DFT results

At the r2SCAN level, NaCrFeAs2 in I-4m2 shows a net spin moment of 0.00 Bohr magnetons per atom. At the PBEsol level, intermetallic Ca2CdIn in Fm-3m shows a net spin moment of 0.00 Bohr magnetons per atom.